Simulation summary

Formula; Space group; System; Method; Remark; Result
B31 nickel monosilicide; -; (0 0 1) facet, 8.2 Å thick film; vdW-DF-C09; -; average DOS within approximately ±0.2 eV of the Fermi level 0.428 states/eV per atom
Co2Fe3; No. 69; (0 1 0) facet, 3.9 Å thick film; PBEsol; doubtful; average DOS within approximately ±0.2 eV of the Fermi level 1.016 states/eV per atom
Cr7W6; No. 166; (10-11) facet, 4.1 Å thick film; r2SCAN; doubtful; average DOS within approximately ±0.2 eV of the Fermi level 1.197 states/eV per atom
Ti2SiGe; C2/m; -; SCAN; -; average DOS within approximately ±0.2 eV of the Fermi level 0.472 states/eV per atom
S4TaZr; No. 10; freestanding sheet, 2-layer stack; LDA; -; average DOS within approximately ±0.2 eV of the Fermi level 0.374 states/eV per atom
InNiTh; No. 189; (10-10) facet, 12.5 Å thick film; r2SCAN; -; average DOS within approximately ±0.2 eV of the Fermi level 0.676 states/eV per atom
ScGa3C3; P-6m2; -; LDA; -; average DOS within approximately ±0.2 eV of the Fermi level 0.572 states/eV per atom
Cr2N5Ti3; No. 12; (1 0 0) facet, 12.6 Å thick film; PBEsol; -; "average DOS within approximately ±0.2 eV of the Fermi level 0.484 states/eV per atom; electron spin polarization in an energy window around EF 13.65 %; maximum spin magnetic moment on a single atom 1.921 Bohr magnetons"
ordered NiGe0.5Si0.5; No. 11; -; r2SCAN; -; average DOS within approximately ±0.2 eV of the Fermi level 0.273 states/eV per atom
FeB-type NiY; -; (0 1 0) facet, 4.1 Å thick film; PBE; doubtful; average DOS within approximately ±0.2 eV of the Fermi level 0.529 states/eV per atom
PtSeTe; No. 164; (10-10) facet, 6.8 Å thick film; r2SCAN; -; average DOS within approximately ±0.2 eV of the Fermi level 0.131 states/eV per atom
CuGeLa; No. 194; -; PBE; doubtful; average DOS within approximately ±0.2 eV of the Fermi level 0.264 states/eV per atom